Compound, Symmetry, System, Functional, Remark, Result
wurtzite beryllium oxide, P6_3mc, "hafnium dopant on a beryllium site, defect charge +2, conc. 1E20 cm-3, w/o free-carrier scattering, directional avg.", HSE06 (partly with r2SCAN force constants) + T-matrix and Boltzmann transport, "the same calculation in r2SCAN missed its lab check on dopants that give free carriers; the defect's scattering is probably a little low; rough, as a distortion around the defect is nearly unstable", κL reduction at 300 K 67 %; Δ(1/κ) at 300 K 5.3 m K/kW
reaction Ni(CH2CHCH)(Cp)* → Ni(Cp)* + CH2CHCH* on Si-terminated NiSi2(111), -, -, RPBE//rev-vdW-DF2, this method puts whole depositions too far uphill, reaction energy at infinite separation of the adsorbed species -0.72 eV